{"formula": "hexagonal Co-Al compound Co2Al5", "sg": "No. 194", "xc": "r²SCAN+rVV10//rev-vdW-DF2", "remark": "not checked against measurements", "ΔGf(200 °C), harmonic approximation [eV per atom]": -0.385, "ΔGf(300 °C), harmonic approximation [eV per atom]": -0.380, "ΔGf(400 °C), harmonic approximation [eV per atom]": -0.375}
{"formula": "alpha-Al2O3", "xc": "rev-vdW-DF2", "remark": "not checked against measurements", "Gibbs energy of formation, harmonic approximation, 200 °C, O2 pressure 1 bar, from solid Al [eV per atom]": -2.883, "Gibbs energy of formation, harmonic approximation, 300 °C, O2 pressure 1 bar, from solid Al [eV per atom]": -2.819, "Gibbs energy of formation, harmonic approximation, 400 °C, O2 pressure 1 bar, from solid Al [eV per atom]": -2.756}
{"formula": "RhF5", "sg": "P21/c", "xc": "r²SCAN+rVV10//rev-vdW-DF2", "remark": "not checked against measurements; open d shells are described poorly without a U", "Gibbs energy of formation, harmonic approximation, 200 °C, F2 pressure 1 bar, from solid Rh [eV per atom]": -1.225, "Gibbs energy of formation, harmonic approximation, 300 °C, F2 pressure 1 bar, from solid Rh [eV per atom]": -1.162, "Gibbs energy of formation, harmonic approximation, 400 °C, F2 pressure 1 bar, from solid Rh [eV per atom]": -1.099}
{"formula": "WCl3", "sg": "R-3", "xc": "optB88-vdW//rev-vdW-DF2", "remark": "not checked against measurements; has imaginary modes; open d shells are described poorly without a U", "Gibbs energy of formation, harmonic approximation, 200 °C, Cl2 pressure 1 bar, from solid W [eV per atom]": -0.722, "Gibbs energy of formation, harmonic approximation, 300 °C, Cl2 pressure 1 bar, from solid W [eV per atom]": -0.664, "Gibbs energy of formation, harmonic approximation, 400 °C, Cl2 pressure 1 bar, from solid W [eV per atom]": -0.607}
{"formula": "orthorhombic PW", "xc": "RPBE//rev-vdW-DF2", "remark": "not checked against measurements", "formation free energy at 200 °C with harmonic phonons, referenced to solid W and black phosphorus [eV per atom]": -0.346, "formation free energy at 300 °C with harmonic phonons, referenced to solid W and black phosphorus [eV per atom]": -0.344, "formation free energy at 400 °C with harmonic phonons, referenced to solid W and black phosphorus [eV per atom]": -0.341}
{"formula": "Co2Zn11", "sg": "I-43m", "xc": "r²SCAN+rVV10//rev-vdW-DF2", "remark": "not checked against measurements", "ΔGf(200 °C), harmonic approximation [eV per atom]": -0.056, "ΔGf(300 °C), harmonic approximation [eV per atom]": -0.052, "ΔGf(400 °C), harmonic approximation [eV per atom]": -0.048}
{"formula": "rock salt CHf", "sg": "No. 225", "xc": "RPBE//rev-vdW-DF2", "remark": "not checked against measurements", "ΔGf(200 °C), harmonic approximation [eV per atom]": -0.901, "ΔGf(300 °C), harmonic approximation [eV per atom]": -0.897, "ΔGf(400 °C), harmonic approximation [eV per atom]": -0.894}
{"formula": "anti-NiAs-type HMo", "xc": "r²SCAN+rVV10//rev-vdW-DF2", "remark": "not checked against measurements", "Gibbs energy of formation, harmonic approximation, 200 °C, H2 pressure 1 bar, from solid Mo [eV per atom]": 0.133, "Gibbs energy of formation, harmonic approximation, 300 °C, H2 pressure 1 bar, from solid Mo [eV per atom]": 0.165, "Gibbs energy of formation, harmonic approximation, 400 °C, H2 pressure 1 bar, from solid Mo [eV per atom]": 0.198}
{"formula": "triclinic copper phosphide CuP10", "sg": "No. 2", "xc": "r²SCAN+rVV10//rev-vdW-DF2", "remark": "not checked against measurements", "formation free energy at 200 °C with harmonic phonons, referenced to solid Cu and black phosphorus [eV per atom]": -0.067, "formation free energy at 300 °C with harmonic phonons, referenced to solid Cu and black phosphorus [eV per atom]": -0.066, "formation free energy at 400 °C with harmonic phonons, referenced to solid Cu and black phosphorus [eV per atom]": -0.065}
{"formula": "tetragonal zirconium silicide Zr2Si", "sg": "No. 140", "xc": "rev-vdW-DF2", "remark": "not checked against measurements", "ΔGf(200 °C), harmonic approximation [eV per atom]": -0.758, "ΔGf(300 °C), harmonic approximation [eV per atom]": -0.753, "ΔGf(400 °C), harmonic approximation [eV per atom]": -0.748}
{"formula": "TaB", "sg": "Cmcm", "xc": "rev-vdW-DF2", "remark": "not checked against measurements", "ΔGf(200 °C), harmonic approximation [eV per atom]": -0.804, "ΔGf(300 °C), harmonic approximation [eV per atom]": -0.800, "ΔGf(400 °C), harmonic approximation [eV per atom]": -0.796}
{"formula": "anti-rutile NTi2", "xc": "rev-vdW-DF2", "remark": "not checked against measurements", "Gibbs energy of formation, harmonic approximation, 200 °C, N2 pressure 1 bar, from solid Ti [eV per atom]": -1.258, "Gibbs energy of formation, harmonic approximation, 300 °C, N2 pressure 1 bar, from solid Ti [eV per atom]": -1.222, "Gibbs energy of formation, harmonic approximation, 400 °C, N2 pressure 1 bar, from solid Ti [eV per atom]": -1.187}
{"formula": "rhombohedral scandium chloride ScCl3", "sg": "No. 148", "xc": "RPBE//rev-vdW-DF2", "remark": "not checked against measurements; has imaginary modes", "Gibbs energy of formation, harmonic approximation, 200 °C, Cl2 pressure 1 bar, from solid Sc [eV per atom]": -1.766, "Gibbs energy of formation, harmonic approximation, 300 °C, Cl2 pressure 1 bar, from solid Sc [eV per atom]": -1.707, "Gibbs energy of formation, harmonic approximation, 400 °C, Cl2 pressure 1 bar, from solid Sc [eV per atom]": -1.650}
{"formula": "MoOBr3", "sg": "P21/c", "xc": "rev-vdW-DF2", "remark": "not checked against measurements; open d shells are described poorly without a U", "ΔGf at 200 °C (harmonic phonons) relative to solid Mo, O2(g) at 1 bar and Br2(g) at 1 bar [eV per atom]": -0.830, "ΔGf at 300 °C (harmonic phonons) relative to solid Mo, O2(g) at 1 bar and Br2(g) at 1 bar [eV per atom]": -0.767, "ΔGf at 400 °C (harmonic phonons) relative to solid Mo, O2(g) at 1 bar and Br2(g) at 1 bar [eV per atom]": -0.705}
{"formula": "PdH", "sg": "Fm-3m", "xc": "optB88-vdW//rev-vdW-DF2", "remark": "not checked against measurements; counts from a falsely ferromagnetic state of an element; has imaginary modes", "Gibbs energy of formation, harmonic approximation, 200 °C, H2 pressure 1 bar, from solid Pd [eV per atom]": 0.005, "Gibbs energy of formation, harmonic approximation, 300 °C, H2 pressure 1 bar, from solid Pd [eV per atom]": 0.015, "Gibbs energy of formation, harmonic approximation, 400 °C, H2 pressure 1 bar, from solid Pd [eV per atom]": 0.024}
{"formula": "gamma-ZrH", "sg": "P42/mmc", "xc": "rev-vdW-DF2", "remark": "not checked against measurements", "Gibbs energy of formation, harmonic approximation, 200 °C, H2 pressure 1 bar, from solid Zr [eV per atom]": -0.252, "Gibbs energy of formation, harmonic approximation, 300 °C, H2 pressure 1 bar, from solid Zr [eV per atom]": -0.215, "Gibbs energy of formation, harmonic approximation, 400 °C, H2 pressure 1 bar, from solid Zr [eV per atom]": -0.177}
{"formula": "monoclinic molybdenum chloride MoCl3", "sg": "No. 15", "xc": "optB88-vdW//rev-vdW-DF2", "remark": "not checked against measurements; open d shells are described poorly without a U", "Gibbs energy of formation, harmonic approximation, 200 °C, Cl2 pressure 1 bar, from solid Mo [eV per atom]": -0.835, "Gibbs energy of formation, harmonic approximation, 300 °C, Cl2 pressure 1 bar, from solid Mo [eV per atom]": -0.774, "Gibbs energy of formation, harmonic approximation, 400 °C, Cl2 pressure 1 bar, from solid Mo [eV per atom]": -0.714}
{"formula": "cubic zirconium boride ZrB12", "sg": "No. 225", "xc": "rev-vdW-DF2", "remark": "not checked against measurements", "ΔGf(200 °C), harmonic approximation [eV per atom]": -0.242, "ΔGf(300 °C), harmonic approximation [eV per atom]": -0.244, "ΔGf(400 °C), harmonic approximation [eV per atom]": -0.245}
{"formula": "W2C", "sg": "Pbcn", "xc": "optB88-vdW//rev-vdW-DF2", "remark": "not checked against measurements", "ΔGf(200 °C), harmonic approximation [eV per atom]": -0.068, "ΔGf(300 °C), harmonic approximation [eV per atom]": -0.071, "ΔGf(400 °C), harmonic approximation [eV per atom]": -0.073}
{"formula": "tetragonal molybdenum phosphide Mo3P", "sg": "No. 121", "xc": "r²SCAN+rVV10//rev-vdW-DF2", "remark": "not checked against measurements", "formation free energy at 200 °C with harmonic phonons, referenced to solid Mo and black phosphorus [eV per atom]": -0.373, "formation free energy at 300 °C with harmonic phonons, referenced to solid Mo and black phosphorus [eV per atom]": -0.374, "formation free energy at 400 °C with harmonic phonons, referenced to solid Mo and black phosphorus [eV per atom]": -0.374}
{"formula": "tetragonal hafnium silicide Hf2Si", "sg": "No. 140", "xc": "rev-vdW-DF2", "remark": "not checked against measurements", "ΔGf(200 °C), harmonic approximation [eV per atom]": -0.705, "ΔGf(300 °C), harmonic approximation [eV per atom]": -0.701, "ΔGf(400 °C), harmonic approximation [eV per atom]": -0.697}
{"formula": "orthorhombic nickel silicide Ni3Si2", "sg": "No. 63", "xc": "rev-vdW-DF2", "remark": "not checked against measurements", "ΔGf(200 °C), harmonic approximation [eV per atom]": -0.515, "ΔGf(300 °C), harmonic approximation [eV per atom]": -0.518, "ΔGf(400 °C), harmonic approximation [eV per atom]": -0.520}
{"formula": "β′-MoO3", "sg": "No. 14", "xc": "r²SCAN+rVV10//rev-vdW-DF2", "remark": "not checked against measurements", "Gibbs energy of formation, harmonic approximation, 200 °C, O2 pressure 1 bar, from solid Mo [eV per atom]": -1.759, "Gibbs energy of formation, harmonic approximation, 300 °C, O2 pressure 1 bar, from solid Mo [eV per atom]": -1.693, "Gibbs energy of formation, harmonic approximation, 400 °C, O2 pressure 1 bar, from solid Mo [eV per atom]": -1.628}
{"formula": "Co23B6", "sg": "Fm-3m", "xc": "optB88-vdW//rev-vdW-DF2", "remark": "not checked against measurements; a lower electronic state may exist", "ΔGf(200 °C), harmonic approximation [eV per atom]": -0.138, "ΔGf(300 °C), harmonic approximation [eV per atom]": -0.139, "ΔGf(400 °C), harmonic approximation [eV per atom]": -0.140}
{"formula": "hexagonal Hf-Al compound Hf4Al3", "sg": "No. 191", "xc": "RPBE//rev-vdW-DF2", "remark": "not checked against measurements", "ΔGf(200 °C), harmonic approximation [eV per atom]": -0.367, "ΔGf(300 °C), harmonic approximation [eV per atom]": -0.363, "ΔGf(400 °C), harmonic approximation [eV per atom]": -0.358}
{"formula": "γ-CMo", "xc": "RPBE//rev-vdW-DF2", "remark": "not checked against measurements", "ΔGf(200 °C), harmonic approximation [eV per atom]": -0.111, "ΔGf(300 °C), harmonic approximation [eV per atom]": -0.109, "ΔGf(400 °C), harmonic approximation [eV per atom]": -0.106}
{"formula": "tetragonal hafnium silicide Hf5Si4", "sg": "No. 92", "xc": "r²SCAN+rVV10//rev-vdW-DF2", "remark": "not checked against measurements", "ΔGf(200 °C), harmonic approximation [eV per atom]": -0.852, "ΔGf(300 °C), harmonic approximation [eV per atom]": -0.849, "ΔGf(400 °C), harmonic approximation [eV per atom]": -0.846}
{"formula": "RhZn13", "sg": "C2/m", "xc": "RPBE//rev-vdW-DF2", "remark": "not checked against measurements", "ΔGf(200 °C), harmonic approximation [eV per atom]": -0.119, "ΔGf(300 °C), harmonic approximation [eV per atom]": -0.118, "ΔGf(400 °C), harmonic approximation [eV per atom]": -0.117}
{"formula": "HgI2-type Cl2Zn", "xc": "r²SCAN+rVV10//rev-vdW-DF2", "remark": "not checked against measurements; has imaginary modes", "Gibbs energy of formation, harmonic approximation, 200 °C, Cl2 pressure 1 bar, from solid Zn [eV per atom]": -1.158, "Gibbs energy of formation, harmonic approximation, 300 °C, Cl2 pressure 1 bar, from solid Zn [eV per atom]": -1.107, "Gibbs energy of formation, harmonic approximation, 400 °C, Cl2 pressure 1 bar, from solid Zn [eV per atom]": -1.056}
{"formula": "C36 TaZn2", "sg": "No. 194", "xc": "rev-vdW-DF2", "remark": "not checked against measurements", "ΔGf(200 °C), harmonic approximation [eV per atom]": -0.045, "ΔGf(300 °C), harmonic approximation [eV per atom]": -0.037, "ΔGf(400 °C), harmonic approximation [eV per atom]": -0.028}
{"formula": "β-PtO2", "sg": "Pnnm", "xc": "rev-vdW-DF2", "remark": "not checked against measurements", "Gibbs energy of formation, harmonic approximation, 200 °C, O2 pressure 1 bar, from solid Pt [eV per atom]": -0.275, "Gibbs energy of formation, harmonic approximation, 300 °C, O2 pressure 1 bar, from solid Pt [eV per atom]": -0.208, "Gibbs energy of formation, harmonic approximation, 400 °C, O2 pressure 1 bar, from solid Pt [eV per atom]": -0.142}
{"formula": "monoclinic titanium phosphide Ti7P4", "sg": "No. 12", "xc": "RPBE//rev-vdW-DF2", "remark": "not checked against measurements", "formation free energy at 200 °C with harmonic phonons, referenced to solid Ti and black phosphorus [eV per atom]": -1.091, "formation free energy at 300 °C with harmonic phonons, referenced to solid Ti and black phosphorus [eV per atom]": -1.084, "formation free energy at 400 °C with harmonic phonons, referenced to solid Ti and black phosphorus [eV per atom]": -1.078}